First-principles data

| compound | system | theory | minimum Rh–N distance between central atom and ligand [Å] | longest centre–ligand distance r_max(Rh–N) [Å] | minimum Rh–C distance between central atom and ligand [Å] | longest centre–ligand distance r_max(Rh–C) [Å] | smallest C2H4-Rh-N angle [degrees] | largest C2H4-Rh-N angle [degrees] |
|---|---|---|---|---|---|---|---|---|
| gaseous Rh(iPr-amd)(C2H4) | name: (N,N'-diisopropylacetamidinato)(ethylene)rhodium | ωB97X-D3(BJ) | 2.003 | 2.081 | 2.073 | 2.090 | 109 | 172 |